Crystal, Case, Theory, Remark, Result
gas-phase dissociative ionization e⁻ + Rh(PMe3) → Rh⁺ + PMe3 + 2 e⁻, -, ωB97M-V//ωB97X-D3(BJ), "not checked against measurements; unsure, as CCSD(T) disagrees; an atom's spin-orbit lowering may be too small", thermochemical onset at 0 K 9.33 eV
clean W(110) surface, "reaction Mo(CO)6 → Mo(CO)5* + CO* at a full inhibitor layer of butylamine (bound by BuNH2 → C4H10N* + ½ H2; 6.1 per nm²), less one molecule per cell,, at a gas pressure of 10 Pa, in a 1.48 nm² simulation cell", transition-state theory on rev-vdW-DF2//r²SCAN+rVV10, "not checked against measurements; from a constrained structure, not a true saddle; the inhibitors move aside, over an unknown barrier; the top may be a constrained point on the way into the layer; with estimated vibrations", "common logarithm of the net per-site reaction rate in s⁻¹ at 150 °C, competition from other reactions ignored -35.7; common logarithm of the net per-site reaction rate in s⁻¹ at 250 °C, competition from other reactions ignored -29.3; common logarithm of the net per-site reaction rate in s⁻¹ at 350 °C, competition from other reactions ignored -24.9"
Cl at the Σ27 (115)[1-10] symmetric tilt grain boundary in fcc Cu, one solute atom per 1.00 nm², DFT-PBEsol, only its sign in r2SCAN was checked against measurements, "Rice-Wang ΔW_sep per solute, no solute migration to a better surface site after cleavage (< 0 embrittling) -2.60 eV"
gas-phase dissociative electron attachment e⁻ + SeH(NMe2) → SeH + NMe2⁻, -, CCSD(T)//ωB97X-D3(BJ), not checked against measurements, thermochemical onset at 0 K 1.54 eV